Computed values

When H2 adsorbed on amorphous Ta<sub>2</sub>O<sub>5</sub> substrate (OH coverage 4.7 nm⁻²) bearing the MoCl<sub>4</sub>* and Cl* fragments of MoCl<sub>5</sub> in a relaxed configuration where Mo has pulled one O off the surface (cell footprint 1.27 nm², gas pressure set to 10 Pa) is calculated with transition-state theory on r2SCAN+rVV10 (remark: not checked against measurements; one patch of a glass that a learned potential made; the precursor's own reaction is doubtful; the reference surface relaxed to a lower form; the slab has a lower form), the log10 of the equilibrium fractional coverage by the intact molecule, ignoring reactions (250 °C) is -7.3. When Mo(CO)6 adsorbed on a full inhibitor layer of trimethoxy(propyl)silane (bound by Si(nPr)(OMe)3 → SiC5H13O2* + CH2O* + ½ H2; 2.0 per nm²), less one molecule per cell, on bare (110) face of tungsten (cell footprint 1.48 nm², gas pressure set to 10 Pa) is calculated with transition-state theory on r2SCAN+rVV10 (remark: not checked against measurements; the reference layer relaxed to a lower form; with estimated vibrations), the log10 of the equilibrium fractional coverage by the intact molecule, ignoring reactions (250 °C) is -7.4. We ran transition-state theory on rev-vdW-DF2//r2SCAN+rVV10 on bis(ethylcyclopentadienyl)ruthenium adsorbed on a full inhibitor layer of HCOOH (bound by HCOOH → CHO2* + ½ H2; 7.6 per nm²), less one molecule per cell, on bare (0001) face of ruthenium (cell footprint 1.57 nm², gas pressure set to 10 Pa) (remark: not checked against measurements; with estimated vibrations) and found that its log10 of the equilibrium fractional coverage by the intact molecule, ignoring reactions (250 °C) is -8.1. When Si2Cl6 adsorbed on amorphous SiO<sub>2</sub> with 4.1 OH per 100 Å² of surface (cell footprint 1.45 nm², gas pressure set to 10 Pa) is calculated with transition-state theory on rev-vdW-DF2//r2SCAN+rVV10 (remark: not checked against measurements; one patch of a glass that a learned potential made; the slab has a lower form), the log10 of the equilibrium fractional coverage by the intact molecule, ignoring reactions (250 °C) is -7.2. When H2 adsorbed on amorphous Si3N4 with 4.3 NH2 and 4.3 NH per nm², carrying the product of N-H* + Mo(NMe2)4 → N-Mo(NMe2)3* + HNMe2 (cell footprint 1.16 nm², gas pressure set to 10 Pa) is calculated with transition-state theory on r2SCAN+rVV10 (remark: not checked against measurements; one patch of a glass that a learned potential made; the reference surface relaxed to a lower form; the slab has a lower form), the log10 of the equilibrium fractional coverage by the intact molecule, ignoring reactions (250 °C) is -10.3. We ran transition-state theory on ωB97M-V//r2SCAN+rVV10 on dichlorodimethylsilane adsorbed on amorphous Al<sub>2</sub>O<sub>3</sub> with 7.2 OH per 100 Å² of surface (cell footprint 1.11 nm², gas pressure set to 10 Pa) (remark: not checked against measurements; one patch of a glass that a learned potential made; the slab has a lower form) and found that its log10 of the equilibrium fractional coverage by the intact molecule, ignoring reactions (250 °C) is -5.4. When dicarbonyl(cyclopentadienyl)cobalt adsorbed on Cu2O(100) with 5.6 bridging OH per nm² (a model of copper's native oxide) (1.43 nm² cell, gas at 10 Pa) is calculated with transition-state theory on r2SCAN+rVV10 (remark: not checked against measurements), the log10 of the equilibrium fractional coverage by the intact molecule, ignoring reactions (250 °C) is -6.3. When HfCl4 adsorbed on a full inhibitor layer of 1-octanethiol (bound by OctSH → C8H17S* + ½ H2; 6.1 per nm²), less one molecule per cell, on bare Cu(111) (1.48 nm² cell, gas at 10 Pa) is calculated with transition-state theory on optB88-vdW//r2SCAN+rVV10 (remark: not checked against measurements; with estimated vibrations), the log10 of the equilibrium fractional coverage by the intact molecule, ignoring reactions (250 °C) is -6.1. We ran transition-state theory on HSE06-D3(BJ)//r2SCAN+rVV10 on (cyclopentadienyl)tris(dimethylamido)hafnium adsorbed on AlN(0001) with a mixed 3:1 NH<sub>2</sub>:NH<sub>3</sub> termination, one group on every top Al atom (cell footprint 1.00 nm², gas pressure set to 10 Pa) (remark: not checked against measurements; the polar slab has an unscreened field) and found that its log10 of the equilibrium fractional coverage by the intact molecule, ignoring reactions (250 °C) is -8.1. We ran transition-state theory on r2SCAN+rVV10 on H2 adsorbed on a full inhibitor layer of acetylacetone (enol) (bound by Hacac + OH* → C5H7O2* + H2O; 2.8 per nm²) on (0001) surface of wurtzite CoO bearing 5.7 bridging OH groups per square nanometre, representing cobalt native oxide (cell footprint 1.40 nm², gas pressure set to 10 Pa) (remark: this method missed its lab check on layers' densities and losses) and found that its log10 of the equilibrium fractional coverage by the intact molecule, ignoring reactions (250 °C) is -8.1. When tetrakis(dimethylamido)hafnium adsorbed on a full inhibitor layer of (dimethylamino)trimethylsilane (bound by SiMe3(NMe2) → SiC5H14N* + ½ H2; 1.8 per nm²) on bare (111) face of platinum (cell footprint 1.67 nm², gas pressure set to 10 Pa) is calculated with transition-state theory on r2SCAN+rVV10 (remark: not checked against measurements; with estimated vibrations), the log10 of the equilibrium fractional coverage by the intact molecule, ignoring reactions (250 °C) is -8.5. When RuO4 adsorbed on a full inhibitor layer of 1,2,4-triazole (bound by triazole → C2H2N3* + ½ H2; 5.6 per nm²) on pristine TiN(100) (cell footprint 1.78 nm², gas pressure set to 10 Pa) is calculated with transition-state theory on optB88-vdW//r2SCAN+rVV10 (remark: not checked against measurements; with estimated vibrations), the log10 of the equilibrium fractional coverage by the intact molecule, ignoring reactions (250 °C) is -7.1. We ran transition-state theory on rev-vdW-DF2//r2SCAN+rVV10 on bis(ethylcyclopentadienyl)ruthenium adsorbed on a full inhibitor layer of butylphosphonic acid (bound by BuPO3H2 + OH* → PC4H10O3* + H2O; 4.5 per nm²) on hydroxylated monoclinic ZrO<sub>2</sub>(-111) with 4.5 bridging OH nm⁻² (cell footprint 1.33 nm², gas pressure set to 10 Pa) (remark: not checked against measurements; the reference layer relaxed to a lower form; with estimated vibrations) and found that its log10 of the equilibrium fractional coverage by the intact molecule, ignoring reactions (250 °C) is -8.4. When (cyclopentadienyl)tris(dimethylamido)hafnium adsorbed on a full inhibitor layer of bis(dimethylamino)dimethylsilane (bound by SiMe2(NMe2)2 + H* → SiC4H12N* + C2H7N; 1.7 per nm²), less one molecule per cell, on amorphous HfO<sub>2</sub> with 6.7 OH per 100 Å² of surface (cell footprint 1.19 nm², gas pressure set to 10 Pa) is calculated with transition-state theory on HSE06-D3(BJ)//r2SCAN+rVV10 (remark: not checked against measurements; one patch of a glass that a learned potential made; with estimated vibrations), the log10 of the equilibrium fractional coverage by the intact molecule, ignoring reactions (250 °C) is -0.2. We ran transition-state theory on rev-vdW-DF2//r2SCAN+rVV10 on SiH2Cl2 adsorbed on Si0.5Ge0.5(100)-(2×1), with one Cl on each dimer atom (1.22 nm² cell, gas at 10 Pa) (remark: not checked against measurements; one random arrangement of the alloy) and found that its log10 of the equilibrium fractional coverage by the intact molecule, ignoring reactions (250 °C) is -10.1. When tetrakis(dimethylamido)hafnium adsorbed on a full inhibitor layer of 3-hexyne (bound by hexyne → C6H9* + H*; 2.6 per nm²), less one molecule per cell, on bare TiSi<sub>2</sub>(001) in the C54 phase (cell footprint 1.57 nm², gas pressure set to 10 Pa) is calculated with transition-state theory on optB88-vdW//r2SCAN+rVV10 (remark: not checked against measurements; the slab has a lower form; with estimated vibrations), the log10 of the equilibrium fractional coverage by the intact molecule, ignoring reactions (250 °C) is -2.5.